Computed values

Compound	Case	Functional	Result
fourth transition state in the aqueous cleavage of the Si-N bond of Si(NH2)(OH)2-N(SiH3)2 (a cluster model of silicon nitride) by two HF	3 further explicit waters, etchant at 1 mol/L, its parts already together, associative path; at this point: 3 H transfers	ωB97M-V/SMD//B3LYP-D4	Si-N Wiberg bond order (bond to the leaving group) 0.53; intrinsic atomic orbital charge on the central Si 1.84 e; intrinsic atomic orbital charge on the leaving N -1.26 e
third transition state in the aqueous cleavage of the Si-N bond of Si(NH2)2-NH in the ring Si(NH2)2NH(SiH2NH)3 (a cluster model of silicon nitride) by F⁻	3 further explicit waters, etchant at 1 mol/L, associative path; at this point: Si-N breaks	ωB97M-V/SMD//B3LYP-D4	Si-N Wiberg bond order (bond to the leaving group) 0.16; intrinsic atomic orbital charge on the central Si 1.80 e; intrinsic atomic orbital charge on the leaving N -1.01 e
transition state 3 for aqueous-phase rupture of the Si–N bond by H3PO4 in a Si(OH)3-NHSi(OH)3 cluster representing silicon nitride	3 further explicit waters, etchant at 1 mol/L, associative path; at this point: Si-N breaks and H transfer	ωB97M-V/SMD//B3LYP-D4	Si-N Wiberg bond order (bond to the leaving group) 0.40; intrinsic atomic orbital charge on the central Si 1.88 e; intrinsic atomic orbital charge on the leaving N -0.97 e
second transition state of water-phase Si-N scission in the silicon nitride model SiF3-NHSi(OH)3 by F⁻	3 further explicit waters, etchant at 1 mol/L, associative path; at this point: Si-O forms	ωB97M-V/SMD//B3LYP-D4	Si-N Wiberg bond order (bond to the leaving group) 0.67; intrinsic atomic orbital charge on the central Si 1.98 e; intrinsic atomic orbital charge on the leaving N -1.20 e; Si-O Wiberg bond order (forming bond) 0.12
first intermediate along the reaction coordinate for breaking the Si-N bond of SiF3-NHSiF3 (a cluster representing silicon nitride) with OH⁻ in aqueous medium	3 further explicit waters, etchant at 1 mol/L, associative path; at this point: adduct	ωB97M-V/SMD//B3LYP-D4	Si-N Wiberg bond order (bond to the leaving group) 0.68; intrinsic atomic orbital charge on the central Si 1.97 e; intrinsic atomic orbital charge on the leaving N -1.22 e; Si-O Wiberg bond order (new bond) 0.71
the second intermediate in the aqueous cleavage of the Si-N bond of SiF3-NHCH3 (a cluster model of SiCN) by HF2⁻	3 further explicit waters, etchant at 1 mol/L, associative path; at this point: adduct	ωB97M-V/SMD//B3LYP-D4	Si-N Wiberg bond order (bond to the leaving group) 0.48; intrinsic atomic orbital charge on the central Si 2.07 e; intrinsic atomic orbital charge on the leaving N -0.65 e
first intermediate in the aqueous cleavage of the Si-N bond of SiF3-N(SiH3)2 (a cluster model of silicon nitride) by water (helped by acetic acid)	3 further explicit waters, etchant at 1 mol/L, associative path; at this point: adduct	ωB97M-V/SMD//B3LYP-D4	Si-N Wiberg bond order (bond to the leaving group) 0.75; intrinsic atomic orbital charge on the central Si 1.97 e; intrinsic atomic orbital charge on the leaving N -1.33 e; Si-O Wiberg bond order (new bond) 0.59
second transition state for NH3-assisted hydrolysis of the Si–N bond in the SiCN cluster model Si(CH3)(OH)2-NHSiH3 in aqueous solution	3 further explicit waters, etchant at 1 mol/L, associative path; at this point: H transfer	ωB97M-V/SMD//B3LYP-D4	Si-N Wiberg bond order (bond to the leaving group) 0.49; intrinsic atomic orbital charge on the central Si 1.73 e; intrinsic atomic orbital charge on the leaving N -1.07 e
the second intermediate in the aqueous cleavage of the Si-N bond of SiF3-N(SiH3)2 (a cluster model of silicon nitride) by water	2 further explicit waters, in pure water, associative path; at this point: adduct	ωB97M-V/SMD//B3LYP-D4	Si-N Wiberg bond order (bond to the leaving group) 0.65; intrinsic atomic orbital charge on the central Si 1.93 e; intrinsic atomic orbital charge on the leaving N -1.33 e
first transition structure in the reaction where H3PO4 cleaves the Si–N bond of SiF3–NHSiH3 (a molecular model of silicon nitride) in water	1 further explicit water, etchant at 1 mol/L, associative path; at this point: Si-O forms	ωB97M-V/SMD//B3LYP-D4	Si-N Wiberg bond order (bond to the leaving group) 0.82; intrinsic atomic orbital charge on the central Si 2.02 e; intrinsic atomic orbital charge on the leaving N -1.20 e; Si-O Wiberg bond order (forming bond) 0.19
first intermediate in the aqueous cleavage of the Si-N bond of Si(NHSiH3)2(NH2)-NH2 (a cluster model of silicon nitride) by HO2⁻ (keeping its O-O bond)	3 further explicit waters, etchant at 1 mol/L, associative path; at this point: adduct	ωB97M-V/SMD//B3LYP-D4	Si-N Wiberg bond order (bond to the leaving group) 0.72; intrinsic atomic orbital charge on the central Si 1.68 e; intrinsic atomic orbital charge on the leaving N -0.99 e; Si-O Wiberg bond order (new bond) 0.37
intermediate along the aqueous pathway breaking the Si–N bond of the Si3N4 model cluster Si(NH2)3-NH2 with anionic OH⁻	no further explicit waters, etchant at 1 mol/L, associative path; at this point: adduct	ωB97M-V/SMD//B3LYP-D4	Si-N Wiberg bond order (bond to the leaving group) 0.72; intrinsic atomic orbital charge on the central Si 1.68 e; intrinsic atomic orbital charge on the leaving N -1.06 e; Si-O Wiberg bond order (new bond) 0.48
the first transition state in the aqueous cleavage of the Si-N bond of SiCl(OH)2-NHSiH3 (a cluster model of nitride with leftover Cl) by HF2⁻	3 further explicit waters, etchant at 1 mol/L, associative path; at this point: Si-F forms	ωB97M-V/SMD//B3LYP-D4	Si-N Wiberg bond order (bond to the leaving group) 0.57; intrinsic atomic orbital charge on the central Si 1.74 e; intrinsic atomic orbital charge on the leaving N -0.97 e; Si-F Wiberg bond order (forming bond) 0.16